DFT results

tetragonal BaGeAs2 [I-42d]; HSE; atomic volume 28.5 Å³/atom
monoclinic Rb4TeSSe4 [Cm]; PET-OMat-S (machine-learned potential); atomic volume 36.5 Å³/atom
VFeP [Pnma]; GGA-PBEsol; atomic volume 11.2 Å³/atom
Sn3Te2S2 [P-1]; PET-OMat-S (machine-learned potential); atomic volume 30.4 Å³/atom